DFT results

| Compound | Symmetry | Case | Theory | Result |
|---|---|---|---|---|
| BaTa2O6 (barium metatantalate) | Fm-3m, no. 225 | (100) facet | HSE06, as a correction to r2SCAN | E_vac − EC (HSE06) 2.82 eV; ionisation energy (IE) of the most stable crystal face calculated with HSE06 6.26 eV |
| ScSeI | Pmmn, no. 59 | - | the study of doping limits (r2SCAN+rVV10, against HSE06's band edges) | upper limit of the Fermi level under n-type doping, measured down from the CBM -0.38 eV; p-type dopability limit above the valence band edge -0.04 eV |
| GeI4 | P21/c | - | DD-RSH-CAM with spin-orbit coupling | computed E_gap 3.3 eV |
| ZnInAsTe | R3m, no. 160 | element: Te | r2SCAN, initial state alone | mean initial-state Te 3d5/2 core-level binding energy 571.48 eV; maximum Te 3d5/2 BE difference between sites (initial-state estimate) 0.00 eV |